crystal, system, functional, remark, "segregation energy at the most stable site, relative to a substitutional site in bulk Cu (negative = favorable segregation) [eV]"
Ru-doped Cu Σ5 (310)[001] symmetric tilt grain boundary (fcc), one solute atom per 0.81 nm², RPBE, the same calculation in r2SCAN missed its lab check, -0.08